DFT results

Y<sub>2</sub>TaNbO<sub>8</sub> (C222, #21) / PBE (remark: doubtful: the cell and its end members may not have kept one structure) / energy of mixing from YNbO4 and YTaO4 in the I-4m2 structure: 0.304 meV/atom